DFT results

Au$_{2}$Ag (I4/mmm, No. 139) by HSE06 hybrid DFT -> density of states within about 0.4 eV of the Fermi level 0.240 states/eV per atom